We ran HISS on interstitial Ag in 4H-silicon carbide (spin state with total moment 1 μB for defect charge 0 and 0 μB for defect charge -1, metastable form of the defect at charge 0) (remark: one charge is never the lowest (negative U); from an extrapolated curve; such barriers missed their lab check, and real ones can be far lower) and found that its classical capture barrier from the configuration-coordinate curves (hole capture at charge -1) is 2.37 eV. When the aqueous cleavage of the Ge-O bond of Ge(OH)3-OSi(OH)3 (a cluster model of SiGe's oxide) by OH⁻ (3 further explicit waters, etchant at 1 mol/L, associative path) is calculated with ωB97M-V/SMD//B3LYP-D4 (remark: this method missed its lab check), the Gibbs energy barrier at 25 °C (largest rise from the reactants or any minimum reached first) is 31.5 kJ/mol and the log10 of the Eyring rate per bond in s⁻¹ (25 °C, 1 mol/L of etchant) is 7.3. We ran vdW-DF2 on adsorbed N$_{2}$H$_{4}$ on bare Ir(111) (associative (non-dissociative) adsorption at 0.98 nm⁻²) (remark: the same calculation in r2SCAN+rVV10 missed its lab check) and found that its adsorption energy (negative if bound) is -1.01 eV. When the breaking of the Si-N bond by HF₂⁻(aq) in SiN_x modeled as the cluster SiF₃-NHSi(OH)₃ (extra explicit waters: 3, etchant: 1 M, mechanism: associative) is calculated with ωB97M-V/SMD//B3LYP-D4 (remark: this method missed its lab check), the electronic energy of the fourth transition state relative to the separated reactants (Si-N breaks and H transfer) is -113.6 kJ/mol and the electronic energy of the product complex relative to the separated reactants is -175.8 kJ/mol. We ran r2SCAN on N on O's site in amorphous Ga-Zn oxide (Ga:Zn = 5:1) (at an O site originally bonded to Ga at 1.84 Å, Ga at 1.86 Å, Zn at 2.03 Å) (remark: a learned potential made the glass; not checked against measurements, and a related check on crystals missed; the RPA puts such levels lower in energy; one site in one model) and found that its transition level below conduction band (+1/-1) is 1.48 eV. We ran B2GP-PLYP-D3(BJ)//ωB97X-D3(BJ) on the CF$_{3}$⁻ + SbCl$_{2}$ fragmentation channel in DEA to gaseous Sb(CF$_{3}$)Cl$_{2}$ (remark: not checked against measurements) and found that its thermochemical threshold energy at 0 K is 0.54 eV. When N at the (11$\bar{2}$2)[1$\bar{1}$00] symmetric tilt boundary in hexagonal close-packed Ru (solute coverage of 1.06 nm⁻²) is calculated with PBEsol (remark: the same calculation in r2SCAN missed its lab check), the segregation energy from its most stable site in bulk Ru (negative if bound) (most stable site) is -0.63 eV. We ran HSE06-D3(BJ)//r2SCAN+rVV10 on the reaction [C6H6N]* + AlMe2(OiPr) → Me* + [C6H6N]AlMe(OiPr) (AlMe2(OiPr) = isopropoxodimethylaluminium) at a full inhibitor layer of aniline (bound by aniline + OH* → C6H6N* + H2O; 4.5 per nm²) on OH-terminated amorphous Al$_{2}$O$_{3}$ (7.2 OH nm⁻²) (in-plane cell area 1.11 nm²) (remark: not checked against measurements; one patch of a glass that a learned potential made; the slab has a lower form) and found that its reaction energy (from the separated reactants to the adsorbed products) is -0.28 eV and its reaction energy (from the separated reactants to the separated products) is 0.62 eV. When rutile TiO2 with 1 Si for Ti in 8 formula units ((001) film at +2% biaxial strain, space group C2, the ideal rutile cell's axes a ≤ b) is calculated with PBEsol on r2SCAN+rVV10 geometries (remark: not checked against measurements), the mean Born effective charge of O along a is -2.70 e, the mean Born effective charge of O along b is -2.70 e and the mean Born effective charge of O along c is -3.49 e. We ran r2SCAN on the (115)[1-10] symmetric tilt grain boundary in C11b MoSi2 and found that its radius of the largest interstitial hole, to the nearest nucleus is 2.04 Å. When an O atom (bonded to 3 In and 1 Zn; 2.50 Å from the defect) at interstitial H (charge -1; as H on metal; nearest metals In at 1.8 Å, Zn at 2.0 Å, In at 2.8 Å, In at 2.9 Å and Ga at 2.9 Å) in amorphous In-Ga-Zn-O (In:Ga:Zn = 2:1:1) is calculated with r2SCAN (remark: not checked against measurements; a learned potential made the glass; usually not the lowest form at this charge; without the cell's charged background, about 0.2 eV higher per unit of positive charge; with the core hole its sign may differ), the initial-state O 1s binding-energy shift (relative to its element's mean in the defect-free film) is -0.42 eV and the initial-state O 1s binding-energy shift (relative to the same atom without the defect) is -0.08 eV. We ran RPBE//rev-vdW-DF2 on F atom adsorbed on the Mo(111) surface (remark: the same calculation in rev-vdW-DF2 missed its lab check) and found that its adsorption energy (negative if bound) is -5.02 eV and its formation energy (against HF(g) and H2(g)) is -1.34 eV. We ran rev-vdW-DF2 on r2SCAN+rVV10 geometries on one Ti atom on free-standing monolayer h-BN with a six-atom hole (one ring) whose 6 rim atoms each carry one H (remark: not checked against measurements; an electronic state is unsure; assumes that the spin changes freely) and found that its barrier to pass through the sheet from where it lands is 0.31 eV. When reacted MoOCl4 (split into Cl3MoO (on Al and Ru) and Cl (on Al and Ru)) on bare RuAl(110) (coverage 1.00 per nm²) is calculated with r2SCAN on r2SCAN+rVV10 geometries (remark: other products may be lower), the work function with the adsorbate is 5.29 eV. We ran PBEsol on r2SCAN+rVV10 geometries on a free-standing (001) film of 6 cation layers cut from monoclinic (P21/c) HfO2 (bare) (remark: not checked against measurements) and found that its surface energy (mean of both faces) is 1.70 J/m2, its energy relative to the bulk monoclinic (P21/c) phase is 466.0 meV per cation and its magnitude of the difference between its faces' vacuum levels is 0.00 eV. We ran r2SCAN on an O atom (bonded to 1 Ga and 2 Zn at 1.81 to 1.93 Å) in amorphous In-Ga-Zn-O (In:Ga:Zn = 5:1:3) (quenched structure 2, no defects) (remark: such values missed their lab check; a learned potential made the glass) and found that its quadrupole coupling C_Q of ¹⁷O is 3.31 MHz and its field-gradient asymmetry η is 0.64. We ran PBEsol on HSE06 geometries on a Cu substitutional on Ti in tetragonal STO (charge -1, spin 1, about C1 symmetry, nucleus: O with 1 Ti at 1.93 Å, 1 Cu at 1.97 Å and 4 Sr at 2.68 to 2.75 Å, 1.97 Å from the atom with the most spin, mean of 3 alike) (remark: some of the distortion may be the host's own) and found that its isotropic ¹⁷O hyperfine coupling a is -24.9 MHz, its axial ¹⁷O hyperfine coupling b (A∥ = a + 2b) is -12.9 MHz, its quadrupole coupling eQVzz/h of ¹⁷O is -4.34 MHz and its net spin on the atom (in its Voronoi cell) is 0.158 electrons. When an isolated Sr⁰–Os⁰ atom pair (lowest electronic state found, positive when Os carries the partial positive charge) is calculated with scalar-relativistic r2SCAN, the dipole moment (1.4 Å apart) is -0.57 D, the dipole moment (1.5 Å apart) is -1.21 D, the dipole moment (1.6 Å apart) is -1.94 D, the dipole moment (1.8 Å apart) is -5.71 D, the dipole moment (2 Å apart) is -6.35 D and the dipole moment (2.2 Å apart) is -6.96 D. We ran r2SCAN+rVV10 on r2SCAN geometries on the recoil ejection of S from the surface of monolayer WS$_{2}$ (kick 25° from the outward normal at a random open azimuth to the S atom, which has 3 S-W bonds to the surface and is outermost, 1.39 nm² cell at 0 K) (remark: not checked against measurements) and found that its frozen-atom removal energy (to take neutral S far away with every atom frozen) is 6.49 eV. When body-centered cubic barium is calculated with PBEsol + Boltzmann transport with electron-phonon scattering (remark: the same calculation in r2SCAN missed its lab check on Hall coefficients for a constant mean free path; the structure isn't fully relaxed), the ordinary weak-field Hall coefficient at 295 K (negative if electron-like) is 10.9 ×10⁻¹⁰ m³/C and the phonon-limited Hall mobility at 295 K is 36 cm²/(V s). We ran r2SCAN + spin-orbit coupling + Boltzmann transport with a constant mean free path on orthorhombic Nb$_{2}$B$_{3}$ in Cmcm (after r2SCAN structural relaxation, unit cell with c < a < b) (remark: not checked against measurements) and found that its transverse orbital magnetoresistance Δρ/ρ (averaged over three axes, with field times mean free path at 100 T nm) is 2.1 %, its transverse orbital magnetoresistance Δρ/ρ (averaged over three axes, with field times mean free path at 1000 T nm) is 51 %, its longitudinal orbital magnetoresistance Δρ/ρ (averaged over three axes, with field times mean free path at 100 T nm) is 0.96 % and its longitudinal orbital magnetoresistance Δρ/ρ (averaged over three axes, with field times mean free path at 1000 T nm) is 18 %. When the band of the antisymmetric N-C stretch of CH3 bonded to N (mixed with the skeletal bend at Hf bonded to five N; rock of CH3 bonded to N; 2 modes per cell) at the reacting site after the step N-H* + Hf(NMe2)4 → N-Hf(NMe2)3* + HNMe2 on β-Si$_{3}$N$_{4}$(0001) surface terminated with 6.0 NH$_{2}$ and 6.0 NH per nm² (1.5 nm² per periodic cell) is calculated with rev-vdW-DF2 (remark: not checked against measurements; the product may have lower forms), the infrared intensity (per cell, field normal to the surface) is 12 km/mol. We ran transition-state theory on RPBE//r2SCAN+rVV10 on the reaction O-Mg(C5H5)* + NH3 → O-Mg(NH2)* + CpH (co-reactant's ligand exchange; following O-H* + MgCp2 → O-Mg(C5H5)* + CpH; the grafted Mg is bonded to one O and one OH of the surface) on α-cristobalite SiO2(101) with 4.9 single silanols per nm² (1.63 nm² cell) (remark: r2SCAN+rVV10 missed its lab check on barriers) and found that its log10 of the rate of crossing the barrier in s⁻¹ (from the gas at 1 Torr, per free site, 200 °C) is -3.7, its log10 of the rate of crossing the barrier in s⁻¹ (from the gas at 1 Torr, per free site, 300 °C) is -2.7, its log10 of the rate of crossing the barrier in s⁻¹ (from the gas at 1 Torr, per free site, 400 °C) is -1.9, its log10 of the rate constant of crossing the barrier in s⁻¹ (from the adsorbed state, 100 °C) is -1.5, its log10 of the rate constant of crossing the barrier in s⁻¹ (from the adsorbed state, 200 °C) is 1.5 and its log10 of the rate constant of crossing the barrier in s⁻¹ (from the adsorbed state, 300 °C) is 3.5. When the gas-phase ligand exchange TiBr4 + AlH3 → TiHBr3 + AlH2Br is calculated with collision-limit rate theory on ωB97M-V//ωB97X-D3(BJ) (remark: not checked against measurements; no saddle was found, and the real rate may be far lower), the log10 of an upper bound on the rate constant in cm³ molecule⁻¹ s⁻¹ (100 °C, high-pressure limit) is -9.4, the log10 of an upper bound on the rate constant in cm³ molecule⁻¹ s⁻¹ (200 °C, high-pressure limit) is -9.3, the log10 of an upper bound on the rate constant in cm³ molecule⁻¹ s⁻¹ (300 °C, high-pressure limit) is -9.3 and the log10 of an upper bound on the rate constant in cm³ molecule⁻¹ s⁻¹ (400 °C, high-pressure limit) is -9.3.